{"compound": "monoclinic ordered Mg0.8Zn0.2O", "space_group": "#12", "system": "element: O", "method": "an NMR calculation (GIPAW in r2SCAN-L, calibrated on measured shifts)", "average ¹⁷O NMR shift δ [ppm]": 37}